crystal & symmetry & system & theory & WF [eV] \\
\hline
Sb4SeTe5(010) slab & Cm, #8 & 6.3 Å thin film & PBEsol & 4.4 \\